Calculated properties

r2SCAN+rVV10 run on Al9 Mo1 Nb1 Ta1 Ti4 (space group #47) (remark: doubtful: it includes the strain energy of another functional's geometry) finished: energy relative to the composition-weighted average of Ti4TaNb2Al9 and Ti4TaMo2Al9 in their Pmmm forms = -9.919 meV per atom